We ran HSE06 on r2SCAN geometries on an In atom (bonded to 5 O at 2.07 to 2.36 Å) in amorphous InGaZnO4 of low density (5.24 g/cm³) (defect-free, quenched sample 5) (remark: such values missed their lab check, which had only other elements; a learned potential made the glass) and found that its ¹¹⁵In quadrupolar coupling constant C_Q is -164 MHz.